Simulation summary

When a 4-atom Bi cluster on Si(100)-(2×1):H with one H on each dimer atom (lowest form found, unreacted with the surface) is calculated with HSE06+D3(BJ)//r2SCAN+rVV10 (remark: the same calculation in r2SCAN+rVV10 missed its lab check), the average binding energy per atom of the supported cluster, free-atom reference (positive = bound) is 2.28 eV and the fragmentation energy into adsorbed clusters of 2 and 2 atoms is 3.30 eV.